Computed values

* surface reaction CH3NCH2* → CH3NCH* + H* on the Si-terminated MnP-type RhSi(011) surface (axes b < a < c): rev-vdW-DF2 d_TS(C-H), breaking bond 1.49 Å, ν_imag of the transition state (magnitude, slab frozen) 935 cm-1, q_ads(TS), net Bader charge -0.99 e, ZPE difference between transition state and initial state -0.15 eV
* monoclinic ZrO2 (space group P21/c), Re on Zr's site, net spin 0 μB at charge +3 and 1 μB at charge +2: HSE06 hybrid DFT (remark: such values missed their lab check) PL FWHM (0 K, electron capture, initial charge +3) 0.55 eV
* pristine C54 TiSi2(001), C atom (bonded to 2 H, C and Al, and to Ti of the surface) of intact adsorbed AlEt3, θ = 0.64 nm⁻²: r2SCAN on r2SCAN+rVV10 geometries (remark: the thin slab distorts; the surface is metastable, as it has a lower form) Bader charge on C in the ground state -0.71 e, q_Bader(C) with the core hole (hole charge included) -1.35 e, adsorbate's uptake of Bader electrons in response to core ionisation (overstates the charge transfer) 0.44
* gas-phase reaction SiMe2Cl2 + HF → SiMeFCl2 + CH4: PBE0-D3(BJ) size of the imaginary frequency along the reaction coordinate at the transition state 878 cm-1, d_TS(F-H), breaking bond 1.231 Å, d_TS(Si-C), breaking bond 2.107 Å, d_TS(C-H), forming bond 1.293 Å, d_TS(Si-F), forming bond 1.913 Å
* wet chemical oxidation of the Si-Ge bond in SiGe (cluster model Si(GeH3)F2-GeH3) by aqueous H2O2, microsolvated by 3 additional H2O, c(etchant) = 1 mol/L, oxidation in multiple steps: LC-ωPBE-D3(BJ)/SMD//B3LYP-D4 (remark: this method missed its lab check; the change with temperature is unreliable; ωB97M-V's barriers for Ge and SiGe are far above those from measured etch rates) base-10 logarithm of the per-bond Eyring rate in s⁻¹ at 80 °C and an etchant concentration of 1 mol L⁻¹ -2.6
* decomposition of surface-bound HCHO to surface-bound HCO and hydrogen adatom on Mo(110): RPBE//rev-vdW-DF2 (remark: not checked against measurements) reaction energy with each species adsorbed separately -0.42 eV
* Si(100)-(2×1), with one H on each dimer atom, etch step H2O2(g) → H2O (near the surface, with no covalent bond to it) + O (on the site's own Si and its neighbour Si), with the surface's Si-Si (the named bond) parted (the first reaction of H2O2 near the Si-Si dimer bond of (*Ge)(*Si)(*SiH)SiH; Ge in place of one of the site's Si neighbours), 1.18 nm² cell: transition-state theory on r2SCAN+rVV10 (remark: this method missed its lab check on barriers; another bond may react more easily) common logarithm of the reaction frequency per free site in s⁻¹ at 25 °C, gas supplied at 1 Torr -6.1, common logarithm of the reaction frequency per free site in s⁻¹ at 250 °C, gas supplied at 1 Torr -2.4, common logarithm of the reaction frequency per free site in s⁻¹ at 600 °C, gas supplied at 1 Torr -0.2, log10(k/s⁻¹) from the adsorbed state at 25 °C 0.3, log10(k/s⁻¹) from the adsorbed state at 250 °C 5.3
* the reaction RuH(PF3)4* → Ru(PF3)4* + H* on Ru(0001): optB88-vdW//rev-vdW-DF2 (remark: the same calculation in rev-vdW-DF2 missed its lab check; a bond is so stretched that an adsorbate may be little more than its pieces; the barrier may be too low, as DFT didn't follow the whole path) barrier height from the adsorbed reactant to the transition state 0.43 eV
* wurtzite BeO (space group P63mc), interstitial Na: DD-RSH-CAM (remark: this charge state isn't settled) nearest-neighbour Na–O distance, charge state -1 1.90 Å
* CH3N(CH3)CH2CH2NCH2* on Si-terminated CoSi2(111): rev-vdW-DF2 shortest C–Si bond length between adsorbate and surface 1.98 Å, shortest N–Si bond length between adsorbate and surface 1.87 Å, shortest N–Co bond length between adsorbate and surface 2.02 Å, length of the longest C-N bond within the adsorbed species 1.49 Å, C–C bond length in the adsorbate 1.53 Å
* Al3Lu (space group Pm-3m), Lu vacancy: LAK + defect scattering theory (remark: not checked against measurements) dilute-limit defect resistivity per at.% 11.9 μΩ cm per at.%
* N vacancy with added F near the interface of SiO2 on the polar faces of GaN, distance from interface 1 1.3 Å, within GaN, (0001) Ga-face in contact with SiO2: r2SCAN meta-GGA (remark: one site in one model; the defect moves or rebonds away from this site; its depth differs with its charge; not checked against measurements) detachment energy of fluorine as a free atom, with the charge state staying at +1 4.10 eV
* isolated slab with 12 metal-atom layers built from bulk ferroelectric Pca21 Hf0.5Zr0.5O2 in the (001) orientation, polar axis along c, alternating Hf and Zr planes, 1 OH⁻ adsorbed on the positive surface and 1 H⁺ on the negative surface per 26 Å² cell: one-shot HSE06 on r2SCAN+rVV10 orbitals and geometries (remark: not checked against measurements) γ_surf (mean of both faces, relative to the crystal and free H2O at 0 K) 1.2 J/m², excess energy over the bulk monoclinic (P21/c) polymorph and free H2O molecules at 0 K 235.5 meV per cation, bulk energy of the parent phase with respect to monoclinic P21/c bulk 66.7 meV per cation
* hafnium orthosilicate (HfSiO4) (space group I41/amd), K interstitial defect (K_{i}), under the most favourable growth conditions for the dopant, Δμ_K = -1.13 eV relative to the elemental phase: r2SCAN with HSE06 band edges (remark: a lower state may be missing; not checked against measurements) formation energy at the VBM for charge state +1 2.73 eV, energy of defect formation with the Fermi level at the gap centre 6.36 eV
* Bi adatom on suspended single-layer 1H-MoS2 with a single Re_Mo substitution: RPBE on r2SCAN+rVV10 geometries (remark: not checked against measurements; assumes that the spin changes freely) E_b for penetration through the sheet, from the landing site 6.89 eV
* amorphous ternary oxide containing indium and zinc in a mole ratio of 1 to 1, H atom (of a hydroxyl; nearest O at 1.008 and 1.60 Å; its O has Zn at 2.04 Å (which has 4 O), In at 2.21 Å (6 O), In at 2.25 Å (6 O)) at interstitial H (charge +1; as a hydroxyl; nearest metals In at 2.3 Å, Zn at 2.5 Å, In at 2.6 Å, In at 2.6 Å and In at 2.9 Å): r2SCAN meta-GGA (remark: such values missed their lab check, which had only other elements; a learned potential made the glass) ²H NMR quadrupolar coupling parameter C_Q 0.176 MHz, quadrupolar asymmetry 0.14